Computed values

(001) face of silicon (2×1 structure, rest of the surface covered with H), band of the wag of BH2 bonded to Ge and Si (one mode per cell) at the reacting site after the step B2H6(g) → BH3* + BH3(g) (at the two atoms of one dimer (bare Si and bare Ge)), 2.4 nm² cell by rev-vdW-DF2 (remark: the product may have lower forms) => harmonic wavenumber 753 cm-1
α-cristobalite SiO2(101) with 4.9 single silanols per nm², gain peak (mostly the antisymmetric C-H stretch of CH3 bonded to O) in the infrared difference spectrum (after less before, reacting groups only, field normal to the surface, 20 cm-1 line width) of the step O-H* + SiPh(OMe)3 → O-SiPh(OMe)2* + MeOH, 1.6 nm² cell by r²SCAN+rVV10 (remark: such values missed their lab check in r2SCAN+rVV10; the product may have lower forms) => harmonic wavenumber 3098 cm-1